DFT results

HSE06 gives zirconium nitride bromide [R-3m, rhombohedral] a calculated minimum vertical gap between the valence and conduction bands of 3.04 eV.